{"formula": "rock-salt cadmium(II) sulfide", "xc": "DFT-r2SCAN", "remark": "doubtful: it includes the strain energy of another functional's geometry", "total energy per atom referenced to the wurtzite (B4) structure [meV/atom]": 86.69}